## Mo3N4Ti (space group P-6m2), O(N) (next to 6 Mo), +1.5% (0001) epitaxial strain, dopant fraction 1/16
DFT-PBE results
DOS near EF (about ±0.4 eV): 0.497 states/eV per atom

## Co3TaTi2 (space group Cm), Nb(Ta) (11-fold site), 16.7% Nb substitution
DFT-PBEsol results
DOS near EF (about ±0.4 eV): 1.005 states/eV per atom

## orthorhombic ThOs₂B₂ (space group No. 70), barium substituting for thorium, 1 in 6
DFT-PBEsol results
DOS near EF (about ±0.4 eV): 0.336 states/eV per atom

## InNTi2 MAX phase, Zn(In), 12.5% Zn substitution
DFT-PBEsol results
DOS near EF (about ±0.4 eV): 0.492 states/eV per atom

## MoNbS8W2 (space group P-6m2), V(S) (q = 0) (site 3 of 4), 36-atom supercell
DFT (LDA) results
DOS near EF (about ±0.4 eV): 0.206 states/eV per atom

## Mo2NbSe8W (space group P-6m2)
DFT (LDA) results
DOS near EF (about ±0.4 eV): 0.241 states/eV per atom

## BCoFe (space group Ima2)
RPBE results
DOS near EF (about ±0.4 eV): 0.778 states/eV per atom
DOS spin polarization near EF: -32.31 %
largest local magnetic moment (spin contribution): 2.038 μ_B

## CoHfNiSi2 (space group I-4m2)
optB86b-vdW results
DOS near EF (about ±0.4 eV): 0.629 states/eV per atom
DOS spin polarization near EF: 0.76 %
largest local magnetic moment (spin contribution): 0.379 μ_B

## CN4Nb4Ta (space group P3m1), B(i) (q = 0), 40-atom supercell
DFT-PBE results
DOS near EF (about ±0.4 eV): 0.162 states/eV per atom

## 1T-PtSe2, at a (0001) biaxial strain of +2.4%
PBE+D3(BJ) results
DOS near EF (about ±0.4 eV): 0.271 states/eV per atom

## PtPdSi2 (space group Pmn21), Zn substituting for Si (site 1 of 2), 1 in 16
DFT (LDA) results
DOS near EF (about ±0.4 eV): 0.235 states/eV per atom

## Pt2NiCu9 (space group P4/mmm), Mn substituting for Cu (site 1 of 4), 11.1% Mn
DFT-PBEsol results
DOS near EF (about ±0.4 eV): 0.421 states/eV per atom
DOS spin polarization near EF: 2.49 %
M_tot per cell: 4.123 μ_B
largest local magnetic moment (spin contribution): 3.340 μ_B